Calculated properties

| Crystal | Symmetry | System | Functional | Remark | Result |
|---|---|---|---|---|---|
| ZrMoN2(10-10) surface | P31m | 10.6 Å thick layer | HISS | doubtful: it includes the strain energy of another functional's geometry | surface energy 3.33 J/m² |
| Cu3PS2Se2 | Pmn21 | Br_Se center (site 1 of 2), sublattice concentration 1/8 | HSE06 | - | calculated widest gap near the Fermi level 1.508 eV; calculated gap between filled and empty levels 0.000 eV |
| La2Ir3RhGe4 | P-4m2 | neutral v_Ge center (site 1 of 3), 30-atom supercell | r²SCAN | - | mean outward shift of the defect site's first shell of neighbours -0.025 Å; largest shift of a host atom 0.110 Å |
| CeCuOTe | P4/nmm | - | PBEsol | - | formation energy -1.76 eV per atom |
| Co | - | (0001) film, ~10 Å thick, outermost Co replaced by Rh | PBEsol | - | spin polarisation near the Fermi level -18.14 %; largest spin moment on one atom 1.716 μB |
| Hf4ZrS10 | P-3m1 | neutral Zr_i center, 60-atom supercell | r2SCAN+D3(BJ) | - | largest shift of a host atom 0.102 Å |
| Ba2Mg3Al | R-3m | neutral Mg_Ba center, 24-atom cell, μi = μi(pure element) | r²SCAN | - | formation energy 0.92 eV |
| ZrIrSi | Pnma | - | r²SCAN | - | volume 16.0 Å³ per atom |
| Ba4Mg5Y | - | (110) film, ~12 Å thick, indexed on the ordered crystal's axes, outermost Ba replaced by La | r²SCAN | - | work function 3.30 eV |
| Sr7CaNi2S12 | R32 | - | PET-OMat-S (machine-learned potential) | - | formation energy -1.51 eV per atom |
| Sc4PdIn3 | - | (110) film, with a thickness of about 9 Å, orientation given in the ordered crystal's own axes | PBEsol | - | lattice constant a 4.648 Å; lattice constant b 15.28 Å; mean distance to the nearest neighbour 2.929 Å; height between the outermost atoms 7.051 Å |
| Cd4HgS3Te2 | Cm | neutral v_Cd center (next to 3 S and 1 Te), 30-atom cell, μi = μi(pure element) | PBEsol+D3 | doubtful: it includes the strain energy of another functional's geometry | formation energy 3.38 eV |